With DFT-r2SCAN, we obtain for CdMgS2 [Pmn21] (+2.4% uniaxial strain along [001]) a longest S–X distance (X = first-shell neighbor) of 2.552 angstrom and an average strain perpendicular to the loading direction of -0.986 %.

Calculations on Ga3AlP2Sb2 [R3m] (+2.4% uniaxial strain along [11-20]) with DFT-r2SCAN yield an average strain perpendicular to the loading direction of -0.590 %.

With DFT-r2SCAN, we obtain for InCu$_2$ [P4/nmm, #129] a ρ$_{ph}$(300 K) in the ab plane of 5.182 μΩ-cm, a phonon resistivity ρ$_{ph}$ parallel to c at T = 300 K of 5.729 μΩ-cm, an e-ph coupling constant of 0.400 and a mean free path of electrons at 300 K of 13.87 nm.

Calculations on Ir$_2$LaBaGe$_6$ [Amm2, #38] with DFT-HSE06 yield a ΔE$_f$ of -0.71 eV atom⁻¹.

With DFT-HSE06, we obtain for RuInAgH$_6$ [P312, #149] (lattice fixed to that of KInRuH$_6$) (remark: doubtful: this method may have relaxed the cell to another structure than the given one) a calculated direct band gap of 1.942 eV.

Calculations on GaAsTe$_2$ [R$\bar{3}$m, #166] with DFT-r2SCAN yield a ΔE$_f$ of -0.03 eV atom⁻¹.

With DFT-PBEsol, we obtain for Zn$_2$Mg$_3$O$_5$ [Immm, #71] a mean atomic volume of 9.5 A^3/atom.

With optB88-vdW, we obtain for Sn$_4$S$_5$ [I4/m, #87] ((110) biaxial strain, ε = +2.4%) a mean atomic volume of 25.7 A^3/atom.

With r2SCAN+rVV10, we obtain for CoLuPO [P4/nmm, #129] ((001) biaxial strain, ε = +0.75%) a magnetization M of 0.13 μ_B/atom.

Calculations on CuHSe [P-1] with rVV10 yield a lowest optical phonon frequency at Γ (imaginary shown as negative) of -123.8 cm^-1.

Calculations on PbSrBa$_2$Se$_4$ [P2/m, #10] with GW (G0W0 from HSE06) yield a calculated energy band gap of 3.29 eV.

Calculations on BaB$_2$SiSe$_6$ [P1, #1] with DFT-r2SCAN yield a lowest optical phonon frequency at Γ (imaginary shown as negative) of 60.50 cm^-1.